DFT results

Crystal; Symmetry; Method; Remark; Ratio of the best direction's lattice thermal conductivity to the worst's at 300 K by the Boltzmann equation in r2SCAN; Lattice thermal conductivity in its worst direction at 300 K by the Boltzmann equation in r2SCAN [W/(m K)]; Mean lattice thermal conductivity at 300 K by the Boltzmann equation in r2SCAN [W/(m K)]
WMo2O6; P42/mnm; Boltzmann equation in r2SCAN; without scattering by electrons or spins; 1.58; 4.19; 5.81